Simulation summary

hybrid DFT (HSE06) run on ordered Mg0.2Cd0.8Te (space group I-4m2), biaxial ε_∥ = -1%, (001) plane finished: computed smallest direct gap = 1.795 eV, energy relative to the unstrained cell = 0.919 meV/atom, mean in-plane stress, positive in tension = -0.424 GPa
PET-OMat-S (machine-learned potential) run on ordered AlP0.75As0.25 (space group Amm2) finished: shear modulus (Hill average) = 44.90 GPa, Young's modulus (Hill average) = 113.2 GPa, Poisson's ratio (Hill average) = 0.261, Vickers hardness (empirical estimate) = 6.780 GPa, longitudinal speed of sound in a polycrystal = 7.219 km/s, transverse speed of sound in a polycrystal = 4.107 km/s
r²SCAN+D3(BJ) run on Se5Zr (space group Cmcm), uniaxial strain ε = -2.4% along [001] finished: energy relative to the unstrained cell = 3.593 meV/atom, uniaxial stress, positive in tension = -1.859 GPa
GW (G₀W₀@HSE06) run on BiInO6SbSc (space group R3), 2 GPa finished: computed smallest direct gap = 4.760 eV
DFT (r2SCAN) run on Mg2RuGa3 (space group R-3m), -3% biaxial strain in the (0001) plane finished: volume = 15.7 Å³ per atom
hybrid DFT (HSE06) run on Cs2K2ZnAs2 (space group R-3m) finished: computed band gap = 1.28 eV
PBEsol+DMFT run on Cr3Si (space group Fm-3m), uniaxial strain ε = -0.8% along [001] finished: largest lasting moment of a d shell in the paramagnet = 0.621 μB, largest instantaneous moment of a d shell = 2.103 μB, mass enhancement of the quasiparticles = 1.625
hybrid DFT (HSE06) run on B2HfMo (space group Amm2) finished: volume = 11.3 Å³ per atom
hybrid DFT (HSE06) run on CdSc3Zn2 (space group P4/mmm), fixed Sc3Zn2In cell finished: density of states within about 0.2 eV of the Fermi level = 0.624 states/eV per atom
PET-OMat-S (machine-learned potential) run on CuMo2Ni3Ti6 (space group I4mm) finished: highest zone-centre vibration of the computed cell = 283.5 cm⁻¹
DFT-PBEsol run on B3 BeS, 1.5 GPa finished: static permittivity = 7.2
PBEsol+D3(BJ) run on ordered GaTe0.75Se0.25 (space group P3m1) finished: mean electron mass = 0.12 electron masses
PET-MAD-S 1.6+D3(BJ) (machine-learned potential) run on F6MgSn (space group Fm-3m) finished: energy of formation = -3.18 eV per atom
r²SCAN+SOC run on F6LiV (space group Fm-3m) finished: computed smallest direct gap = 3.393 eV
SevenNet-l3i5 (machine-learned potential) run on In3O6Sc (space group P-6m2) finished: elastic constant C44 = 57.08 GPa, Poisson's ratio (Hill average) = 0.340, longitudinal speed of sound in a polycrystal = 5.996 km/s, transverse speed of sound in a polycrystal = 2.955 km/s, elastic Debye temperature = 413.3 K
LDA (VWN) run on Y3Co2Ga (space group P4/mmm), -1.5% biaxial strain in the (001) plane (remark: doubtful) finished: net moment = 0.13 μB per atom
PET-OMAD-S (machine-learned potential) run on C8Mo2Si3Ti3 (space group P3m1) finished: energy of formation = 0.09 eV per atom
rVV10 run on MgWSe4 (space group C2/c) finished: lowest optical phonon at the zone centre (negative if imaginary) = -45.67 cm⁻¹
DFT (r2SCAN) run on TiTaSi (space group P4/nmm) finished: density of states within about 0.2 eV of the Fermi level = 0.548 states/eV per atom, Drude plasma energy (mean over directions) = 4.235 eV, Drude plasma energy (in the basal plane) = 4.783 eV, Drude plasma energy (along c) = 2.838 eV, resistivity times mean free path, ρλ (mean over directions) = 14.24 10⁻¹⁶ Ω m², resistivity times mean free path, ρλ (in the basal plane) = 12.05 10⁻¹⁶ Ω m²
hybrid DFT (HSE06) run on CaLaRh2 (space group P4/mmm) (remark: doubtful) finished: density of states within about 0.2 eV of the Fermi level = 0.372 states/eV per atom, mean Fermi velocity = 5.764 10⁵ m/s
hybrid DFT (HSE06) run on sphalerite-type CdSe finished: computed band gap = 1.53 eV [lab value: band gap = 1.7 eV (sphalerite, 300 K, direct)]
vdW-DF2 run on RePt8 (space group I4/mmm) finished: energy of formation = -0.03 eV per atom
r²SCANh run on Al2BeTe4 (space group I-4) finished: computed band gap = 2.60 eV
r²SCAN+SOC run on Co3GaSc2 (space group R-3m), 5 GPa finished: volume = 13.4 Å³ per atom